DFT results

[HSE06] ScAgSn [F-43m]: calculated bandgap energy = 0.00 eV
[r2SCAN] Dion–Jacobson layered perovskite RbLaNb2O7 [P4/mmm]: calculated bandgap energy = 2.08 eV